With BEEF-vdW on rev-vdW-DF2 geometries, we obtain for an ordered monolayer of the thiol C12H10S (R-SH → RS* + ½ H2, R = biphenyl-4-yl) on bare Co(0001) surface (molecular coverage 4.76 nm⁻², 2 per periodic cell) (remark: not checked against measurements; uncertain by about 0.2 μB) a change in spin moment of the ferromagnetic slab upon adsorption of -0.4 μB per molecule.